DFT results

We ran DD-RSH-CAM on a B interstitial defect in rutile GeO₂ and found that its distance from the B atom to its nearest neighbour, O (charge +3) is 1.48 Å and its distance from the B atom to its nearest neighbour, O (charge +1) is 1.48 Å.
When a B-on-Ba substitution in rhombohedral BaO₃Ti is calculated with HSE06, the distance from the B atom to its nearest neighbour, O (charge +1) is 1.38 Å, the displacement of the B atom from the lattice site (charge +1) is 1.75 Å, the distance from the B atom to its nearest neighbour, O (charge 0) is 1.38 Å and the displacement of the B atom from the lattice site (charge 0) is 1.74 Å.
We ran DD-RSH-CAM on a B-on-Sn substitution in rutile O₂Sn in P4₂/mnm and found that its distance from the B atom to its nearest neighbour, O (charge +3) is 1.41 Å, its displacement of the B atom from the lattice site (charge +3) is 0.96 Å, its distance from the B atom to its nearest neighbour, O (charge +2) is 1.44 Å, its displacement of the B atom from the lattice site (charge +2) is 0.89 Å, its distance from the B atom to its nearest neighbour, O (charge 0) is 1.40 Å and its displacement of the B atom from the lattice site (charge 0) is 1.19 Å.
When a B-on-Te substitution in α-O₂Te in P4₁2₁2 is calculated with HSE06 (remark: this charge state isn't settled), the distance from the B atom to its nearest neighbour, O (charge +1) is 1.33 Å, the displacement of the B atom from the lattice site (charge +1) is 0.80 Å, the distance from the B atom to its nearest neighbour, O (charge -1) is 1.35 Å, the displacement of the B atom from the lattice site (charge -1) is 1.32 Å, the distance from the B atom to its nearest neighbour, O (charge -3) is 1.37 Å and the displacement of the B atom from the lattice site (charge -3) is 1.35 Å.
We ran HSE06 on a B-on-Hf substitution in HfO₄Zr in P-1 (ordered alloy) and found that its distance from the B atom to its nearest neighbour, O (charge +3) is 1.39 Å, its displacement of the B atom from the lattice site (charge +3) is 1.26 Å, its distance from the B atom to its nearest neighbour, O (charge -1) is 1.37 Å and its displacement of the B atom from the lattice site (charge -1) is 1.28 Å.
We ran DD-RSH-CAM on a B-on-Zn substitution in OZn and found that its distance from the B atom to its nearest neighbour, O (charge +1) is 1.52 Å and its displacement of the B atom from the lattice site (charge +1) is 0.01 Å.
When a B-on-Sr substitution in cubic O₃SrTi in Pm-3m is calculated with DD-RSH-CAM, the distance from the B atom to its nearest neighbour, O (charge +1) is 1.36 Å, the displacement of the B atom from the lattice site (charge +1) is 1.71 Å, the distance from the B atom to its nearest neighbour, O (charge 0) is 1.36 Å and the displacement of the B atom from the lattice site (charge 0) is 1.71 Å.
We ran DD-RSH-CAM on a B-on-O substitution in anatase O₂Ti (remark: this charge state isn't settled) and found that its distance from the B atom to its nearest neighbour, O (charge +5) is 1.36 Å, its displacement of the B atom from the lattice site (charge +5) is 2.31 Å, its distance from the B atom to its nearest neighbour, O (charge +4) is 1.36 Å and its displacement of the B atom from the lattice site (charge +4) is 2.31 Å.
When a B-on-O substitution in monoclinic Ga₂O₃ (at the 4i position with 3 Ga nearest neighbours at 1.91 Å on average) is calculated with DD-RSH-CAM (remark: this charge state isn't settled), the distance from the B atom to its nearest neighbour, O (charge 0) is 1.47 Å, the displacement of the B atom from the lattice site (charge 0) is 0.79 Å, the distance from the B atom to its nearest neighbour, Ga (charge -2) is 1.97 Å, the displacement of the B atom from the lattice site (charge -2) is 0.41 Å, the distance from the B atom to its nearest neighbour, Ga (charge -3) is 2.01 Å and the displacement of the B atom from the lattice site (charge -3) is 0.69 Å.
We ran DD-RSH-CAM on a B-on-Zn substitution in O₄SnZn₂ in P4₁22 (site 4a, first coordination shell 6 × O, average site–O distance 2.13 Å) and found that its distance from the B atom to its nearest neighbour, O (charge +1) is 1.38 Å and its displacement of the B atom from the lattice site (charge +1) is 0.98 Å.
When a B-on-Sc substitution in cubic O₃Sc₂ (24d Wyckoff site with 6 oxygen neighbors, average site–O distance 2.12 Å) is calculated with DD-RSH-CAM, the distance from the B atom to its nearest neighbour, O (charge +4) is 1.38 Å, the displacement of the B atom from the lattice site (charge +4) is 1.04 Å, the distance from the B atom to its nearest neighbour, O (charge +2) is 1.44 Å, the displacement of the B atom from the lattice site (charge +2) is 0.80 Å, the distance from the B atom to its nearest neighbour, O (charge +1) is 1.39 Å and the displacement of the B atom from the lattice site (charge +1) is 0.98 Å.
We ran HSE06 on a B-on-O substitution in alpha-Al₂O₃ and found that its distance from the B atom to its nearest neighbour, O (charge +5) is 1.46 Å, its displacement of the B atom from the lattice site (charge +5) is 2.37 Å, its distance from the B atom to its nearest neighbour, O (charge +3) is 1.41 Å, its displacement of the B atom from the lattice site (charge +3) is 1.40 Å, its distance from the B atom to its nearest neighbour, O (charge +2) is 1.50 Å and its displacement of the B atom from the lattice site (charge +2) is 1.23 Å.
We ran DD-RSH-CAM on B on Ta's site in B-Ta2O5 in C2/c (remark: this charge state isn't settled) and found that its distance from the B atom to its nearest neighbour, O (charge -2) is 1.34 Å and its displacement of the B atom from the lattice site (charge -2) is 1.14 Å.
When B on O's site in YAG (Y3Al5O12) in Ia-3d is calculated with r2SCAN (remark: this charge state isn't settled), the distance from the B atom to its nearest neighbour, O (charge +5) is 1.45 Å, the displacement of the B atom from the lattice site (charge +5) is 2.41 Å, the distance from the B atom to its nearest neighbour, O (charge +3) is 1.47 Å, the displacement of the B atom from the lattice site (charge +3) is 1.60 Å, the distance from the B atom to its nearest neighbour, O (charge +2) is 1.52 Å and the displacement of the B atom from the lattice site (charge +2) is 1.27 Å.
When a B-on-Sn substitution in α-OSn is calculated with DD-RSH-CAM, the distance from the B atom to its nearest neighbour, O (charge +1) is 1.36 Å and the displacement of the B atom from the lattice site (charge +1) is 1.28 Å.